First-principles data

HSE06 predicts that the (101̄0) facet of LuPdAl [P6̄2m, hexagonal] (6.2 Å film) has a vacuum work function of 3.1 eV.
HSE06 predicts that the (100) facet of BaSrAu₄ [Immm, orthorhombic] (9.5 Å film) has a vacuum work function of 3.1 eV.
GGA-PBEsol gives the (100) facet of ZrPd₇As₂ [I4/mmm, tetragonal] (6.1 Å film) a vacuum work function of 4.5 eV.
HISS predicts that the (110) facet of TiTaMn [I4mm, tetragonal] (10.7 Å film) has a vacuum work function of 4.5 eV.